Boltzmann equation in the hybrid HSE06 predicts that Cu2CdSiSe2S2 (C2) has a proportion of lattice thermal conductivity due to interband phonon tunnelling at 300 K (Boltzmann transport, HSE06) of 2.80 %, a lattice thermal conductivity anisotropy ratio κ$_{max}$/κ$_{min}$ at 300 K (BTE, HSE06) of 1.15, a HSE06 Boltzmann-transport lattice thermal conductivity κ$_{l}$ along the poorest-conducting direction at 300 K of 3.23 W/m·K, an average phonon broadening relative to mode frequency at 300 K from the BTE with the HSE06 hybrid functional of 3.52 % and a HSE06 lattice thermal conductivity κ$_{lat}$ at 300 K, averaged over x, y and z of 3.51 W/m·K.

Boltzmann equation in r²SCAN predicts that TlCu$_{2}$Se$_{3}$ (Cc) (remark: without scattering by electrons; metallic, and in good metals electrons carry most of the heat; the lattice part leaves out scattering by electrons, so may be too high) has a lattice thermal conductivity anisotropy ratio κ$_{max}$/κ$_{min}$ at 300 K (BTE, r2SCAN) of 1.12, a κ$_{lat}$ along the lowest-conductivity axis (T = 300 K, BTE, r²SCAN) of 3.94 W/m·K, a κ$_{l}$,avg (300 K, phonon BTE, r2SCAN) of 4.25 W/m·K and an average lattice thermal conductivity at 300 K for a grain size of 20 nm (r2SCAN) of 1.06 W/m·K.